With SevenNet-0 (machine-learned potential), we obtain for Zn$_3$CoN (space group P4/mmm) a volume of 12 Å3/atom.

With DFT-PBEsol, we obtain for Sc$_3$Mn$_2$Pd (space group P4/mmm) a volume of 16 Å3/atom.

With DFT (r2SCAN), we obtain for NaRbKAs (space group F-43m) a volume of 34 Å3/atom.

With hybrid DFT (HSE06), we obtain for TaPtCu$_4$ (space group F-43m) a volume of 13 Å3/atom.